Calculated properties

* diffusion of Ag along the Cu(111)–α-Al₂O₃(0001) coincidence boundary, Al₂O₃ being Al-terminated, matched at 13:4 surface cells, rotated by 13.9°, Al2O3 strained by -4.2% and -4.2%: r2SCAN (remark: this method missed its lab check; an idealized interface; metastable, as the host can rebuild around the defect; the cell's two interfaces act on each other across the thin layer) Em of the Ag interstitial/interstitialcy along [1̄01] 1.21 eV, Em of the Ag interstitial/interstitialcy along [12̄1] 1.21 eV